Calculated properties

| crystal | symmetry | method | remark | v_L (polycrystal) [km/s] | polycrystalline shear wave velocity [km/s] | Debye temperature from elastic constants [K] | experiment |
|---|---|---|---|---|---|---|---|
| In₂ScY₃N₆ | Pmmm, no. 47 | PBEsol | - | 7.043 | 4.122 | 575.2 | - |
| rock-salt indium mononitride | - | LDA | - | 6.157 | 3.560 | 507.9 | InN (P63mc): Debye temperature 674 K (300 K) |
| MoWNb₂ | F4̄3m, no. 216 | SevenNet-0 (machine-learned potential) | - | 5.076 | 1.760 | 231.6 | - |
| SrSiS₃ | Pm3̄m, no. 221 | SevenNet-l3i5 (machine-learned potential) | - | 5.777 | 3.289 | 395.8 | - |
| Cu₃PtCo | Cm, no. 8 | PBEsol | - | 5.050 | 2.585 | 374.8 | - |
| Sc2CoGa | Fm-3m | MACE-MPA-0 (machine-learned potential) | not the ground state | 5.442 | 3.003 | 388.1 | - |
| Ba4Zn2PNAs2 | Pm | PBEsol | - | 3.535 | 1.906 | 209.2 | - |
| SnSi₂N₄ | P2₁/m, no. 11 | PBEsol | - | 7.976 | 3.865 | 559.7 | - |
| H₄NF | P4̄3m, no. 215 | HSE06 | - | 6.548 | 3.392 | 626.2 | - |
| PtNi₄Pd₄ | I4/mmm, no. 139 | r2SCAN | - | 4.613 | 1.939 | 276.1 | - |
| MnAl3 | Fmmm | PBEsol | - | 7.584 | 4.466 | 614.9 | - |
| Sc6In2O | Fm-3m | SevenNet-l3i5 (machine-learned potential) | - | 5.005 | 2.677 | 326.7 | - |